Si(100) 2×1 with both atoms of every dimer bearing one H, etch step (*Si)2(*SiH)SiH + H2O(g) + H2O(g) → (*Si)2(*SiH)Si(OH) + H2(g) + H2O(g) (H2O replacing H, with a second H2O as the proton's relay), in-plane supercell area: 1.18 nm2 | transition-state theory on rev-vdW-DF2//r²SCAN+rVV10 (remark: r2SCAN+rVV10 missed its lab check on barriers) | common logarithm of the elementary-step rate constant in s⁻¹ at 25 °C, referenced to the adsorbed state: -6.8 | common logarithm of the elementary-step rate constant in s⁻¹ at 250 °C, referenced to the adsorbed state: 0.4 | common logarithm of the elementary-step rate constant in s⁻¹ at 600 °C, referenced to the adsorbed state: 4.1
hydroxylated α-cristobalite SiO2(101) with 4.9 single silanols per nm², reaction O-Hf(C5H5)(NMe2)2* + HCOOH → O-Hf(C5H5)(NMe2)(O2CH)* + HNMe2 (co-reactant's ligand exchange; following O-H* + HfCp(NMe2)3 → O-Hf(C5H5)(NMe2)2* + HNMe2; the grafted Hf is bonded to one O of the surface), 1.63 nm² simulation cell | transition-state theory on HSE06-D3(BJ)//r²SCAN+rVV10 (remark: r2SCAN+rVV10 missed its lab check on barriers) | log k (base 10, s⁻¹) referenced to the adsorbed state, T = 300 °C: 11.5 | log k (base 10, s⁻¹) referenced to the adsorbed state, T = 400 °C: 11.5